PBEsol run on hexagonal LaNbSi3 [P63/mmc, hexagonal], (11-20)-oriented surface, 6.2 Å film finished: work function = 4.47 eV
HSE06 run on monoclinic Mg2Pb5S5Se2 [Cm, monoclinic], P_S (site 5 of 5), 1 in 15 finished: calculated largest Eg near the Fermi energy = 0.395 eV, calculated energy of the lowest unoccupied state relative to the highest occupied state = 0.000 eV
LDA run on Cs6KNaS4 [I-42m] finished: calculated energy gap = 1.69 eV
PET-OMat-S (machine-learned potential) run on Ag4Cu [C2/m], (100) surface, 9.4 Å film finished: surface formation energy = 0.94 J/m2
optB88-vdW run on monoclinic TaMoReSe6 [Cm, monoclinic], 2D form, 3 layers (remark: doubtful) finished: electron affinity χ = 4.40 eV
r2SCAN run on CrFe2Rh3 [Cmmm] finished: net magnetic moment μ = 1.32 Bohr magnetons per atom
r2SCAN run on Ba2CoPtO6 [Fm-3m], Fe substituting for Co, 1 in 4 (remark: not the ground state) finished: electronic density of states near the Fermi level (within about 0.4 eV) = 0.430 states/eV per atom, spin polarisation of the electronic states near the Fermi level = -80.54 %, M_tot per cell = 21 μB, maximum site-projected spin moment = 3.915 μB
PET-MAD-S 1.6 (machine-learned potential) run on orthorhombic PtPd4Cu3 [Pmma, orthorhombic], neutral V_Pt, 32-atom cell, from the pure elements finished: E_form = 1.36 eV
r2SCAN+rVV10 run on monoclinic RhNi3Ge4 [Pm, monoclinic], neutral V_Rh, 32-atom cell finished: electronic density of states near the Fermi level (within about 0.4 eV) = 0.304 states/eV per atom
r2SCAN+SOC run on monoclinic Pd2Au3Cu [C2/m, monoclinic], neutral Au_Pd (site 3 of 3), 36-atom cell, from the pure elements (remark: doubtful: it includes the strain energy of another functional's geometry) finished: E_form = 0.14 eV
r2SCAN+D3(BJ) run on tetragonal MgW4Ir5 [P4/mmm, tetragonal], (110)-oriented surface, 5.9 Å film finished: work function = 4.76 eV
r2SCAN+rVV10 run on tetragonal TiAuAl [I4mm, tetragonal], (110)-oriented surface, 8.3 Å film (remark: doubtful: it includes the strain energy of another functional's geometry) finished: surface formation energy = 1.76 J/m2
PBEsol run on trigonal tantalum disilicide [P3212, trigonal], K_Ta, 1 in 9 finished: electronic density of states near the Fermi level (within about 0.4 eV) = 0.292 states/eV per atom
PBEsol run on tetragonal Sc5Al3 [P4/mmm, tetragonal], (110)-oriented surface, 8.8 Å film finished: electronic density of states near the Fermi level (within about 0.2 eV) = 1.319 states/eV per atom
HSE06 run on orthorhombic perovskite calcium zirconium trioxide, Ta_Ca, 12.5% Ta finished: lattice parameter a = 5.756 angstrom, b-axis length = 8.035 angstrom, unit-cell parameter c = 5.528 angstrom, change in average atomic volume = -0.488 %
r2SCAN run on orthorhombic MgMn4ZnSe6 [Amm2, orthorhombic] (remark: doubtful: the cell and its end members may not have kept one structure) finished: energy of mixing ΔE_mix (reference states: MgMn5Se6 and MgZn5Se6, both in space group P-62m) = 0.977 meV/atom